Q: What does r²SCAN+rVV10//rev-vdW-DF2 give for *CH3NCH2 + *O → *CH3NCH + *OH on Mo(110) (remark: the same calculation in rev-vdW-DF2 missed its lab check; a lower path, on which other bonds change too, may exist)?
A: The Ea relative to separately adsorbed reactants is 1.56 eV.